DFT results

* Ga adatom on Cu(110): transition-state theory on r2SCAN+rVV10 (remark: this method missed its lab check on barriers) surface-diffusion hop rate per path, lowest-barrier direction, 25 °C 8.8e+07 s⁻¹, surface-diffusion hop rate per path, lowest-barrier direction, 100 °C 6.8e+08 s⁻¹, surface-diffusion hop rate per path, lowest-barrier direction, 250 °C 6.9e+09 s⁻¹, surface-diffusion hop rate per path, lowest-barrier direction, 400 °C 2.5e+10 s⁻¹